Computed values

With DFT-PBEsol, we obtain for ordered InAs0.2Sb0.8 (R-3m, rhombohedral) a bulk modulus B of 59 GPa.
Calculations on In4Al4S7I (Cm) (far pair) with DFT (LDA) (remark: doubtful: it includes the strain energy of another functional's geometry) yield a defect pairing energy (negative when pairing is favourable) of 0.524 eV.
Calculations on a neutral N vacancy (next to 3 Y and 3 Zr) in Y5Zr3N8 (R-3m) (32-atom cell) with DFT-r2SCAN yield a mean outward NN displacement Δr around the defect of 0.063 Å and a greatest distance moved by any host atom of 0.082 Å.
With PET-OMat-S (machine-learned potential), we obtain for Cd8MgSnS2Te4Se4 (P2/m) a VRH shear modulus G of 23.28 GPa, a modulus of elasticity (Hill average) of 59.65 GPa, an ω_max(Γ) of the simulation cell of 216.9 cm-1, a Poisson's ratio (Voigt–Reuss–Hill average) of 0.281, a v_L (polycrystal) of 3.485 km s⁻¹ and a polycrystalline shear wave velocity of 1.923 km s⁻¹.
With optB88-vdW, we obtain for C7 Nb3 Ta2 V2 (R3m, rhombohedral) an average DOS within approximately ±0.4 eV of the Fermi level of 0.440 states/eV per atom.
With DFT-HSE06, we obtain for a Se dopant on a Si site in Ca3 O1 Si1 (Imma, orthorhombic) (1 in every 6 substituted) an energy of substitution of -0.39 eV.
With PET-OMat-S (machine-learned potential), we obtain for Ag2 Ca4 Sr1 (P2_1/m, monoclinic) a VRH shear modulus G of 10.51 GPa, a modulus of elasticity (Hill average) of 27.38 GPa, a Poisson's ratio (Voigt–Reuss–Hill average) of 0.302, a v_L (polycrystal) of 3.419 km s⁻¹, a polycrystalline shear wave velocity of 1.821 km s⁻¹ and a Debye temperature from elastic constants of 185.7 K.
With PET-MAD-S 1.6 (machine-learned potential), we obtain for Al1 Pt5 (Cmmm, orthorhombic) a wavenumber of the lowest-lying optical phonon at the Brillouin zone centre (negative if imaginary) of 83.69 cm-1.
With DFT-HSE06, we obtain for Cr1 V5 W4 (P4/mmm, tetragonal) (remark: doubtful: it includes the strain energy of another functional's geometry) a formation energy from the elements of 0.03 eV per atom.
With WC, we obtain for the (11-20) surface of LuLaO2 (R-3m) (10.1 Å film) (remark: doubtful: it includes the strain energy of another functional's geometry) an E_surf of 1.69 J/m2.
Calculations on a (110)-oriented film of Cu1 Ni1 Y1 (thickness ≈ 9 Å, indices referred to the ordered cell, Zn substituted for the outermost Cu) with DFT-PBEsol yield an average nearest-neighbor distance of 2.464 Å, a vertical distance between the top and bottom atoms of 7.909 Å and a nearest-neighbour distance from a substitution site to the rest of the slab of 2.311 Å.
Calculations on the neutral Se vacancy (site 4 of 4) in Hf2 Se8 Sn1 Zr1 (P2/m, monoclinic) (supercell size: 24 atoms) with HSE06+D3(BJ) yield an average DOS within approximately ±0.4 eV of the Fermi level of 0.276 states/eV per atom.
Calculations on Bi1 Cs1 H1 In1 (11-20) (P3m1, trigonal) (9.5 Å slab) with DFT-HSE06 yield an extent of the slab's atomic coordinates along the surface normal of 8.977 Å and a shortest interatomic contact of 1.794 Å.
With vdW-DF, we obtain for Br2 Cl4 Rb2 Ti1 (I4/mmm, tetragonal) a bulk modulus B of 14 GPa.
Calculations on VMo3B4 (Pm) with BEEF-vdW yield an average DOS within approximately ±0.4 eV of the Fermi level of 0.512 states/eV per atom.
With DFT-r2SCAN, we obtain for Au1 Ga1 Sr4 (P4/mmm, tetragonal) a lattice parameter along the a axis of 3.892 Å, a unit-cell edge length c of 14.61 Å, a crystal density of 4.630 g/cc, an average nearest-neighbor distance of 3.316 Å and a shortest interatomic contact of 3.293 Å.